Simulation summary

Task: estimate the DD-RSH-CAM result for Si replacing N in orthorhombic tantalum(V) nitride (8f Wyckoff site, 4 Ta neighbours, mean distance 2.12 Å) (remark: this charge state isn't settled).
Answer: nearest-neighbour Si–N distance, charge state -1 1.83 Å and Δr(Si) from the lattice site, q = -1 2.26 Å

Q: What does DD-RSH-CAM give for Si replacing N in gallium(III) nitride?
A: The nearest-neighbour Si–N distance, charge state +5 is 1.87 Å, the Δr(Si) from the lattice site, q = +5 is 1.18 Å, the nearest-neighbour Si–N distance, charge state +3 is 1.79 Å, the Δr(Si) from the lattice site, q = +3 is 1.37 Å, the nearest-neighbour Si–Ga distance, charge state +1 is 2.25 Å and the Δr(Si) from the lattice site, q = +1 is 0.13 Å.

Task: estimate the DFT-r2SCAN result for Si on In's site in wurtzite InN (P63mc).
Answer: nearest-neighbour Si–N distance, charge state +1 1.80 Å and Δr(Si) from the lattice site, q = +1 0.02 Å

Task: estimate the DD-RSH-CAM result for Si on N's site in GaAl7N8 (Cm) (an ordered alloy, on the 2a site with 3 Al + 1 Ga neighbours at a mean 1.91 Å) (remark: this charge state isn't settled).
Answer: nearest-neighbour Si–N distance, charge state +5 1.82 Å, Δr(Si) from the lattice site, q = +5 1.62 Å, nearest-neighbour Si–N distance, charge state +3 1.85 Å, Δr(Si) from the lattice site, q = +3 1.49 Å, nearest-neighbour Si–Al distance, charge state +2 2.37 Å and Δr(Si) from the lattice site, q = +2 0.15 Å

Q: What does r2SCAN+rVV10 give for Si replacing N in h-boron nitride?
A: The nearest-neighbour Si–N distance, charge state +3 is 1.90 Å, the Δr(Si) from the lattice site, q = +3 is 1.12 Å, the nearest-neighbour Si–B distance, charge state +1 is 1.90 Å, the Δr(Si) from the lattice site, q = +1 is 1.30 Å, the nearest-neighbour Si–B distance, charge state 0 is 1.89 Å and the Δr(Si) from the lattice site, q = 0 is 1.16 Å.